DFT results

## rutile stannic oxide, lanthanum dopant on a tin site, charge -1, no free-carrier scattering, 1e20 defects/cm³, averaged over directions
r²SCAN + T-matrix and Boltzmann transport results
remark: this method missed its lab check on dopants that give free carriers; the defect's scattering is probably a little low
LTC at 300 K with the defect modelled solely by changes in interatomic force constants: 31.2 W/mK

## Ru(0001) with no preadsorbed species, band of the symmetric Ta-Cl stretch of Cl bonded to Ru and Ta (mixed with the Ru-Cl stretch of Cl bonded to Ru and Ta; one mode per cell) at the reacting site after the step TaCl5 → TaCl4* + Cl*, 1.0 nm² cell
r²SCAN+rVV10 results
remark: such values missed their lab check in r2SCAN+rVV10; the product may have lower forms
harmonic vibrational frequency: 302 cm^-1

## oxygen vacancy (V_O) in the vicinity of the HfO₂/Ge(001) interface, 0.2 Å into the amorphous HfO2 from interface 2, the lower (001) face of Ge against HfO2, at a site bonded to 2 Ge + 1 Hf
HSE06 results
remark: one site in one model; one charge is only metastable; includes a wider rearrangement of the stack; the carrier is trapped on other atoms nearby; this method missed its lab check; includes rebonding
configuration coordinate displacement ΔQ for the +1/0 transition: 39.1 amu^½ Å

## amorphous In-Ga-Zn-O (In:Ga:Zn = 1:4:1), O atom (bonded to 1 In and 2 Ga; 3.38 Å from the defect) at interstitial H (charge -1; as a hydroxyl; nearest metals Ga at 2.4 Å, Ga at 2.4 Å, Ga at 2.5 Å, In at 2.6 Å and Ga at 2.8 Å)
r2SCAN results
remark: not checked against measurements; a learned potential made the glass; metals trap two of the electrons, and in HSE06 such forms are almost never as stable as charge +1; includes a lasting rearrangement of the glass; without the cell's charged background, about 0.2 eV higher per unit of positive charge; with the core hole its sign may differ
ΔE_B(O 1s, initial state) with respect to the pristine-film O average: -0.02 eV
O 1s binding energy shift in the initial-state approximation, relative to the same atom without the defect: -0.41 eV

## B/P co-doped amorphous silica (3 B and 2 P per 14 Si, Si₂₈B₆P₄O₇₅ supercell), reaction P-O + HBr → P-Br + H-O of one molecule with one P-O bond, at one 1.56 Å bond picked as typical, with the attacked P bonded to 4 O, and the leaving O to 1 P and 1 Si at an angle of 143° to the bond
r²SCAN+rVV10 results
remark: the glass is a bond-switching model; other bonds change too; includes a lasting rearrangement of the glass
ZPE correction to the reaction energy (from the gas-phase molecule and pristine glass): 0.14 eV

## zinc-blende silicon carbide, beryllium dopant on a silicon site, 3C polytype, charge 0, spin 1, about C2v symmetry, nucleus: Si with 4 C at 1.87 to 1.90 Å, 1.87 Å from the atom with the most spin, mean of 2 alike
r²SCAN on HSE06 geometries results
net spin within the atom's Voronoi cell: 0.005 electrons

## Pt (platinum) in Fm3̄m, (701) surface, unreconstructed, vicinal to (100)
r²SCAN+rVV10 on rescaled PBEsol geometries results
remark: not checked against measurements
γ_surf: 2.45 J/m2
observed: Pt (Fm-3m): mean surface energy 2.28 J/m² (solid at melting point)

## rock-salt magnesia, complex formed by a lithium dopant on a magnesium site and a sodium dopant on a magnesium site, in its lowest form at each charge
HSE06 results
remark: not checked against measurements
relaxation volume in charge state 0: 6.4 Å3